[DFT-PBEsol] LaAuS2O (P21) (remark: doubtful): mean electron mass = 1.50 electron masses
[HLE16] LaAuO3 (Ama2): mean electron mass = 4.59 electron masses
[r2SCAN+D3(BJ)] Bi3SbSe4Te2 (Cm): mean electron mass = 0.18 electron masses
[HLE17] Al₂GaIn₂P₅ (I4̄m2): mean electron mass = 0.16 electron masses
[DFT-PBEsol] Cd₃ZnMg₂S₂Se₄ (P1): mean electron mass = 0.14 electron masses
[DFT-HSE06] CuZnBa₄O₆ (C2/m) (remark: doubtful): mean electron mass = 0.62 electron masses
[DFT-PBEsol] ZnCaFr₂I₆ (P3̄m1) (remark: doubtful): mean electron mass = 0.44 electron masses
[r2SCAN+SOC] GaIn₄PAs₄ (Imm2) (remark: doubtful: the gap is so narrow that the bands may be inverted): mean electron mass = 0.02 electron masses
[HSE06+D3(BJ)] NaVOCl4 (C2) (remark: doubtful): mean electron mass = 2.51 electron masses
[DFT-PBEsol] barium aluminum niobate (P4/mmm) (remark: doubtful): mean electron mass = 0.41 electron masses
[DFT-r2SCAN] La₃Ca₃AsP₂S₃ (Cm) (remark: doubtful): mean electron mass = 0.37 electron masses
[SCAN+rVV10] K₂RbFrOBr₂ (I4mm): mean electron mass = 0.36 electron masses
[SG4] copper(I) phosphate (P3̄m1): mean electron mass = 0.81 electron masses
[r2SCAN+D3(BJ)] tetragonal barium peroxide (I4/mmm): mean electron mass = 0.54 electron masses
[WC] Zn₂CdMg₃O₆ (P3m1): mean electron mass = 0.27 electron masses
[DFT-PBEsol] Ba₄SbTe₂I (I4/mmm) (remark: doubtful): mean electron mass = 0.31 electron masses
[DFT-HSE06] GaAuTe₂ (I4̄2d) (remark: doubtful: the gap is so narrow that the bands may be inverted): mean electron mass = 0.03 electron masses
[DFT-r2SCAN] AgYSrSe₃ (C2/m): mean electron mass = 0.42 electron masses
[r2SCAN+D3(BJ)-ATM] CaMgVI6 (P312) (remark: doubtful): mean electron mass = 3.06 electron masses
[vdW-DF2] Al₄CdMgO₈ (F4̄3m): mean electron mass = 0.33 electron masses
[DFT (LDA)] ZnNa₂O₂ (I4/mmm): mean electron mass = 0.48 electron masses
[DFT-r2SCAN] K4GaI5 (I4): mean electron mass = 0.54 electron masses
[DFT (LDA)] ZnCd₂MgTe₄ (Cm): mean electron mass = 0.10 electron masses
[DFT-PBEsol] RbIBr2 (R-3m): mean electron mass = 0.81 electron masses
[DFT-HSE06] CaSrGe (F4̄3m): mean electron mass = 0.46 electron masses
[DFT-PBEsol] InLiMg₂Se₄ (Cm): mean electron mass = 0.18 electron masses
[DFT-r2SCAN] orthorhombic perovskite yttrium indium oxide: mean electron mass = 0.39 electron masses
[DFT-r2SCAN] AlHg₂CuTe₄ (Cm): mean electron mass = 0.05 electron masses
[rev-vdW-DF2] AlGaInBAs₄ (I4̄): mean electron mass = 0.05 electron masses
[DFT-r2SCAN] PdRb₂F₂IBr (Pm): mean electron mass = 1.01 electron masses
[TASK] InScS₂ (R3̄m): mean electron mass = 0.84 electron masses
[r2SCAN+D4] CdSrCs₂Cl₆ (Fm3̄m): mean electron mass = 0.43 electron masses